First-principles data

Calculations on Cu<sub>3</sub>Pt (space group Pm-3m, cubic) (-1.2% axial strain in the [001] direction) with LDA (remark: doubtful) yield a uniaxial stress σ (positive in tension) of -1.156 GPa.